Formula  Symmetry  Case  Theory  Effective mass of electrons [m_e]
InGa3P4  R3m  +1.6% biaxial strain parallel to (11-20)  DFT-PBEsol  0.08